With GGA-PBE, we obtain for Nb4C3N [Pm-3m] (remark: doubtful: the cell and its end members may not have kept one structure) a ΔH_mix relative to NbC (Fm-3m) and NbN (Fm-3m) of -16.70 meV/atom.